Computed values

Calculations on the reaction HfCl4 → HfCl3* + Cl* at a full inhibitor layer of aniline (bound by aniline → C6H6N* + ½ H2; 3.5 per nm²) on W(110), with half a layer of O in threefold hollows (2×1) (1.70 nm² cell) with optB88-vdW//r²SCAN+rVV10 (remark: not checked against measurements; the top may be a constrained point on the way into the layer) yield a transition-state energy (relative to the separated reactants) of 1.06 eV and an activation barrier (from the adsorbed state) of 1.55 eV.